Calculated properties

DFT-r2SCAN gives Hf2Co2Ir2ZnAl (P-4m2) a NN Hf–Ir separation of 2.66 Å, a NN Ir–Al separation of 2.66 Å, a NN Hf–Co separation of 2.67 Å and a NN Co–Zn separation of 2.68 Å.
DFT-r2SCAN gives ZrPt2Zn (Pmmn) a NN Pt–Zn separation of 2.72 Å and a NN Zr–Pt separation of 2.74 Å.
DFT-r2SCAN gives Ni8AlSi2 (Immm) a NN Ni–Si separation of 2.30 Å, a NN Ni–Al separation of 2.43 Å and a NN Ni–Ni separation of 2.43 Å.
DFT-r2SCAN gives Ag2CoV2Se6 (C2/m) a NN Co–Se separation of 2.39 Å, a NN V–Se separation of 2.42 Å and a NN Ag–Se separation of 2.49 Å.
DFT-r2SCAN gives Y2PdPt3Al4 (P-4m2) a NN Pt–Al separation of 2.44 Å, a NN Pd–Al separation of 2.49 Å and a NN Y–Pt separation of 3.19 Å.
r2SCAN+rVV10 gives K2NiSe2 (Immm) a NN Ni–Se separation of 2.36 Å and a NN K–Se separation of 3.32 Å.
DFT-r2SCAN predicts that YZr3 (P6_3/mmc) has a NN Zr–Zr separation of 3.21 Å and a NN Y–Zr separation of 3.29 Å.
DFT-r2SCAN predicts that LaY2Au3 (P4/mmm) has a NN Y–Au separation of 3.05 Å and a NN La–Au separation of 3.31 Å.
DFT-r2SCAN predicts that La2ZnIn2 (C2/m) has a NN Zn–In separation of 2.75 Å and a NN La–In separation of 3.33 Å.
r2SCAN+rVV10 predicts that Sr6N3HI2 (P-3m1) has a NN Sr–N separation of 2.63 Å, a NN Sr–H separation of 2.85 Å and a NN Sr–I separation of 3.42 Å.
DFT-r2SCAN gives Mg2CuSn (P21/m) a NN Cu–Sn separation of 2.67 Å and a NN Mg–Cu separation of 2.71 Å.
DFT-r2SCAN gives La6CoCu2 (P2_1/c) a NN La–Co separation of 2.66 Å and a NN La–Cu separation of 2.97 Å.
DFT-r2SCAN gives Nb4Ga2CN (P-3m1) a NN Nb–C separation of 2.17 Å, a NN Nb–N separation of 2.21 Å and a NN Nb–Ga separation of 2.81 Å.
r2SCAN+rVV10 gives Na2NpI6 (R-3) a NN Np–I separation of 3.01 Å and a NN Na–I separation of 3.17 Å.
DFT-r2SCAN gives Na2PdSiP2 (Ibam) a NN Si–P separation of 2.31 Å, a NN Pd–P separation of 2.59 Å and a NN Na–P separation of 2.82 Å.
DFT-r2SCAN gives Zn3As2 (P4_2/nmc) a NN Zn–As separation of 2.41 Å.
r2SCAN+rVV10 predicts that C22H20CuN4O6 (P-1) has a NN H–C separation of 1.08 Å, a NN C–O separation of 1.24 Å, a NN N–C separation of 1.31 Å, a NN C–C separation of 1.37 Å and a NN Cu–O separation of 1.91 Å.
r2SCAN+rVV10 gives orthorhombic NH4BF4 a NN N–H separation of 1.02 Å and a NN B–F separation of 1.40 Å.
r2SCAN+rVV10 predicts that BeGeBr4 (Cmcm) has a NN Be–Br separation of 2.14 Å and a NN Ge–Br separation of 2.55 Å.
DFT-r2SCAN gives MgAg6In2 (P4_2/mnm) a NN Ag–In separation of 2.88 Å and a NN Mg–Ag separation of 2.91 Å.
DFT-r2SCAN predicts that LaNiRhP2 (P4/nmm) has a NN Rh–P separation of 2.34 Å, a NN Ni–P separation of 2.39 Å and a NN La–Ni separation of 3.11 Å.
r2SCAN+U gives Na2CdUCl8 (P2/m) a NN Cd–Cl separation of 2.46 Å, a NN U–Cl separation of 2.61 Å and a NN Na–Cl separation of 2.73 Å.
DFT-r2SCAN predicts that SrNb3O7N (Cm) has a NN Nb–O separation of 1.78 Å, a NN Nb–N separation of 1.94 Å and a NN Sr–O separation of 2.56 Å.
DFT-r2SCAN predicts that LaTiPt2Al (I-4m2) has a NN Pt–Al separation of 2.58 Å, a NN Ti–Pt separation of 2.58 Å and a NN La–Pt separation of 3.25 Å.